DFT results

r2SCAN predicts that La3Bi2Te (Immm) has a formation energy of -1.52 eV per atom. r2SCAN gives Bi2Sr3O8 (R-3m, No. 166) a formation energy of -1.89 eV per atom. PBEsol predicts that Ag4PtNb (F-43m, No. 216) has a formation energy of 0.32 eV per atom. r2SCAN+rVV10+SOC predicts that CdAg2SiSeTe3 (Cm, No. 8) has a formation energy of -0.22 eV per atom. PET-MAD-S 1.6 (machine-learned potential) predicts that HfTi3 (P6_3/mmc, No. 194) has a formation energy of 0.03 eV per atom. r2SCAN predicts that Rb6Te2SeS (P3) has a formation energy of -1.18 eV per atom. BEEF-vdW predicts that pyrite-type plumbic oxide (Pa-3, No. 205) has a formation energy of -0.83 eV per atom. Experimentally, PbO2 (P42/mnm) has a formation enthalpy of -0.958 eV/atom (298 K). r2SCAN+SOC predicts that AlMo4Ti5 (P4/mmm, No. 123) has a formation energy of -0.15 eV per atom.